DFT results

An O atom (bonded to 2 In and 1 Ga at 1.84 to 2.18 Å) in low-density a-InGaZnO<sub>4</sub> model with ρ = 5.24 g·cm⁻³ (defect-free, quenched sample 6) was studied in LAK on r2SCAN geometries (remark: such values missed their lab check; a learned potential made the glass), where its C_Q(¹⁷O) equals 3.12 MHz.